Calculated properties

DFT (r2SCAN) predicts that SrZn2F6 (space group P-31m) (+2% uniaxial strain along [1-100], other dimensions held) has a mean distance to the nearest neighbour of 2.081 Å, a shortest distance from F to its first shell of neighbours of 2.032 Å and a longest distance from F to its first shell of neighbours of 2.043 Å.
DFT (r2SCAN) gives Co4V3Zn (space group R-3m) (at the lattice parameters of Ti3Co4Zn) a mean distance to the nearest neighbour of 2.493 Å and a mean distance from the V site to its first shell of neighbours of 2.668 Å.
DFT (r2SCAN) gives In2La3 (space group Immm) (-3.6% biaxial (010) strain at constant perpendicular cell length) a mean distance to the nearest neighbour of 3.092 Å, a shortest distance from In to its first shell of neighbours of 2.921 Å and a longest distance from In to its first shell of neighbours of 3.421 Å.
DFT (r2SCAN) gives Y2Ni2Si (space group Immm) (on the lattice of Sc2Ni2Si) a mean distance to the nearest neighbour of 2.474 Å and a mean distance from the Y site to its 15 nearest neighbours of 2.978 Å.
DFT (r2SCAN) predicts that MgPbS4SnZn (space group P2/m) (+2.4% [010] uniaxial strain, lateral dimensions fixed) has a mean distance to the nearest neighbour of 2.698 Å, a shortest distance from Pb to its first shell of neighbours of 2.963 Å and a longest distance from Pb to its first shell of neighbours of 2.964 Å.
DFT (r2SCAN) gives AuI4Rb5 (space group I4/mmm) (+1.5% biaxial (001) strain at constant perpendicular cell length) a mean distance to the nearest neighbour of 3.630 Å, a shortest distance from I to its first shell of neighbours of 3.626 Å and a longest distance from I to its first shell of neighbours of 3.730 Å.
DFT (r2SCAN) gives Pb3S4Sr (space group R-3m) (+1% [1-100] uniaxial strain, lateral dimensions fixed) a mean distance to the nearest neighbour of 3.000 Å, a shortest distance from S to its first shell of neighbours of 2.997 Å and a longest distance from S to its first shell of neighbours of 3.038 Å.
DFT (r2SCAN) gives BeCN2 (space group I-4m2) (+4.5% biaxial (001) strain at constant perpendicular cell length) a mean distance to the nearest neighbour of 1.373 Å, a shortest distance from N to its first shell of neighbours of 1.229 Å and a longest distance from N to its first shell of neighbours of 1.229 Å.
DFT (r2SCAN) gives Co3Fe2Pd (space group P4mm) (at the lattice parameters of Fe2Co3Ni) a mean distance to the nearest neighbour of 2.438 Å and a mean distance from the Pd site to its 12 nearest neighbours of 2.573 Å.
r2SCAN+D3(BJ) predicts that HfSe6SnZr (space group P312) (-1.5% biaxial (0001) strain at constant perpendicular cell length) has a mean distance to the nearest neighbour of 2.670 Å, a shortest distance from Zr to its first shell of neighbours of 2.686 Å and a longest distance from Zr to its first shell of neighbours of 2.686 Å.
DFT (r2SCAN) gives ordered Ga0.8Al0.2P0.6As0.4 (space group R3m) (at the lattice parameters of In4AlP3As2) a mean distance to the nearest neighbour of 2.532 Å and a mean distance from the Ga site to its 4 nearest neighbours of 2.562 Å.
DFT (r2SCAN) predicts that bixbyite In2O3 (+3% biaxial (111) strain at constant perpendicular cell length) has a mean distance to the nearest neighbour of 2.179 Å, a shortest distance from O to its first shell of neighbours of 2.153 Å and a longest distance from O to its first shell of neighbours of 2.287 Å.
DFT (r2SCAN) gives YN (space group P63/mmc) (+4.5% shear strain between [1-100] and [11-20]) a mean distance to the nearest neighbour of 2.311 Å, a shortest distance from N to its first shell of neighbours of 2.311 Å and a longest distance from N to its first shell of neighbours of 2.452 Å.
r2SCAN+D3(BJ) gives hexagonal Sb2Te (+1.5% biaxial (10-10) strain at constant perpendicular cell length) a mean distance to the nearest neighbour of 2.983 Å, a shortest distance from Sb to its first shell of neighbours of 2.915 Å and a longest distance from Sb to its first shell of neighbours of 3.185 Å.
DFT (r2SCAN) gives BaAl2C2 (space group P-3m1) (on the lattice of SrAl2C2) a mean distance to the nearest neighbour of 2.221 Å and a mean distance from the Ba site to its 18 nearest neighbours of 3.203 Å.
DFT-PBEsol predicts that Dy2CuAu (space group Fm-3m) (+3% shear strain between [110] and [001]) has a mean distance to the nearest neighbour of 2.983 Å, a shortest distance from Au to its first shell of neighbours of 2.990 Å and a longest distance from Au to its first shell of neighbours of 3.066 Å.